formula & symmetry & system & theory & remark & result \\
\hline
NH2- and H-passivated Si(100)-2×1 (one of each per dimer, NH2 lining one side of the row and H the other) & - & Al atom (bonded to 3 Cl, and to N of the surface) of intact adsorbed AlCl3, θ = 0.85 nm⁻² & HSE06 ΔSCF on r2SCAN+rVV10 geometries & its lab check passed, but had no case like this; its calibration, in a metal, may not carry over & Al 2p3/2 binding energy (referenced to the vacuum level of the adsorbate-free surface, calibrated to one measured line) 79.13 eV \\
MoH2* → MoH* + H* on Mo(110) & - & - & harmonic transition-state theory on optB88-vdW//rev-vdW-DF2 & the same calculation in rev-vdW-DF2 missed its lab check on barriers & log10(k_1/s⁻¹), forward step, T = 200 °C 10.6; log10(k_1/s⁻¹), forward step, T = 300 °C 11.1; log10(k_1/s⁻¹), forward step, T = 400 °C 11.5; base-10 logarithm of the per-site reverse rate constant in s⁻¹ at 300 °C and unit coverages 11.5 \\
amorphous SiO2 with 4.1 OH per nm², carrying the product of O-H* + Mo(cht)(CO)3 → O-Mo(CO)3(cht·H)* & - & reaction Mo(CO)3(cht·H)* + H2 → MoH(CO)3* + cht·H2, 1.45 nm² slab cell, gas phase at 10 Pa & transition-state theory on optB88-vdW//r2SCAN+rVV10 & not checked against measurements; one patch of a glass that a learned potential made; the slab has a lower form & log₁₀ of the net reaction rate per surface site (s⁻¹) at 150 °C, side reactions ignored -10.4; log₁₀ of the net reaction rate per surface site (s⁻¹) at 250 °C, side reactions ignored -7.9; log₁₀ of the net reaction rate per surface site (s⁻¹) at 350 °C, side reactions ignored -6.3; log₁₀ of the net reaction rate per surface site (s⁻¹) at 450 °C, side reactions ignored -5.1 \\
hydrogen interstitial defect in a-In-W-O, In/W = 14/1 & - & 156-atom supercell, sample 1, E_F at the CBM, referenced to ½H2 & DD-PBE0 & a learned potential made the glass; not checked against measurements; includes a lasting rearrangement of the glass & minimum formation energy across sites in the -1 charge state (O–H configuration with two electrons trapped nearby) 0.17 eV \\
sigma-5 (310)[001] symmetric tilt grain boundary in fcc Rh with Cu impurity & - & solute on the Rh site 0.6 Å away from the interface plane, boundary area of 0.91 nm² per solute atom & DFT-r2SCAN & this method missed its lab check & energy of the segregated solute minus that of the solute on a substitutional site in bulk Rh -0.13 eV \\
a-HfO2 (6.7 OH/nm²) & - & reaction Ru(tmm)(CO)3 → Ru(tmm)(CO)2* + CO (Ru(tmm)(CO)3 = tricarbonyl(trimethylenemethane)ruthenium) at a full inhibitor layer of acetylacetone (enol) (bound by Hacac + OH* → C5H7O2* + H2O; 3.3 per nm²), less one molecule per cell,, 1.19 nm² slab cell, gas phase at 10 Pa & transition-state theory on ωB97M-V//r2SCAN+rVV10 & not checked against measurements; from a constrained structure, not a true saddle; one patch of a glass that a learned potential made; with estimated vibrations & log₁₀ of the net reaction rate per surface site (s⁻¹) at 150 °C, side reactions ignored -22.0; log₁₀ of the net reaction rate per surface site (s⁻¹) at 250 °C, side reactions ignored -17.9; log₁₀ of the net reaction rate per surface site (s⁻¹) at 350 °C, side reactions ignored -15.1 \\
zinc-blende GaP & F-43m & Au on Ga's site, net spin 1 μB at charge -1 and 0 μB at charge -2 & DFT-r2SCAN & such energies were too low in their lab check & vertical emission energy for radiative electron capture at charge state -1 0.88 eV; vertical electron photoionization energy of the defect in charge state -2 1.13 eV; vertical luminescence energy for valence-band hole capture, initial defect charge -2 0.71 eV; vertical excitation energy from the VBM to the defect level, initial charge state -1 0.96 eV \\
bare TiN(100) & - & tetrakis(ethylmethylamido)hafnium adsorbed, 1.16 nm² cell, gas at 10 Pa & transition-state theory on rev-vdW-DF2//r2SCAN+rVV10 & not checked against measurements; crowded by its periodic images & log10 of the equilibrium fractional coverage of the molecular (non-dissociated) precursor state at 250 °C, ignoring its reactions -0.1 \\